Simulation summary

The neutral H interstitial in HfZrTi2S8 (P3m1) (36-site supercell, all Δμ = 0 relative to the elemental phases) was studied in PBE+D3(BJ), where its formation enthalpy equals 0.04 eV.

TiNi2Al3 (P-3m1) was studied in r2SCAN+rVV10, where its theoretical energy band gap equals 0.00 eV.

Within DFT-LDA, a neutral C vacancy defect in Si2CGe (P3m1) (36-atom host supercell) is found to have an electronic DOS in a window of about ±0.4 eV centered on the Fermi energy of 0.191 states/eV per atom.

Pb substituting for Ga (site 2 of 3) in Ga6AsN5 (P31m) (1 in 18) was studied in DFT-LDA (remark: doubtful: it includes the strain energy of another functional's geometry), where its energy of substitution equals 3.11 eV.